First-principles data

crystal & symmetry & system & method & result \\
\hline
SO4 & C2/c & - & rVV10 & a 8.462 Å; calculated density 2.261 g/cm³; average nearest-neighbour interatomic distance 1.492 Å; angle between the a and c axes of the conventional cell 118.1 ° \\
CaMgNiGa2 & P4/mmm & at 3 GPa & DFT (r2SCAN) & a 4.528 Å; c 4.628 Å; calculated density 4.595 g/cm³; average nearest-neighbour interatomic distance 2.461 Å; shortest Ca–neighbor distance in the first coordination shell 3.202 Å; longest Ca bond length in the first coordination shell 3.237 Å \\